We ran r2SCAN on V8Ga41 (No. 148) and found that its formation energy per atom is -0.17 eV/atom.
We ran r2SCAN+U on SrLa2Co3O9 (No. 2) and found that its formation energy per atom is -2.33 eV/atom.
When BaInBi2 (No. 123) is calculated with r2SCAN+rVV10, the formation energy per atom is -0.55 eV/atom.
When LaHf2CuP4 (No. 63) is calculated with r2SCAN, the formation energy per atom is -1.25 eV/atom.
When Cu5Ge (No. 65) is calculated with r2SCAN, the formation energy per atom is 0.02 eV/atom.
When Rb5Pu2O8(O2)2 (P-1) is calculated with r2SCAN, the formation energy per atom is -1.90 eV/atom.
We ran r2SCAN on Sr5CaZn6 (No. 65) and found that its formation energy per atom is -0.17 eV/atom.
We ran r2SCAN+rVV10 on C5H6ClN3O2 (No. 2) and found that its formation energy per atom is -0.14 eV/atom.
When Hf5Fe4Ir (P4/mmm) is calculated with r2SCAN, the formation energy per atom is -0.32 eV/atom.
We ran r2SCAN on K2TlAlO4 (No. 82) and found that its formation energy per atom is -1.92 eV/atom.
When SiCCl3F3 (C2/m) is calculated with r2SCAN+rVV10, the formation energy per atom is -1.59 eV/atom.
When CaIn6Sn2 (No. 164) is calculated with r2SCAN, the formation energy per atom is -0.14 eV/atom.